Computed values

HSE06@PBE gives AuCl4K (P2_1/c, No. 14) (+2.4% uniaxial strain along [010]) a computed bandgap of 2.79 eV.
HSE predicts that TaAs2 (C2/m) (+2% biaxial strain in the (001) plane, other dimensions held) has a computed bandgap of 0.00 eV.